Calculated properties

Q: What does PBE give for TiBi (P4/nmm, No. 129)?
A: The net magnetic moment is 0.00 μB per atom.